Simulation summary

triclinic SnRb₄O₄ in P-1 was studied in DFT (r2SCAN), where its bulk modulus K equals 34 GPa.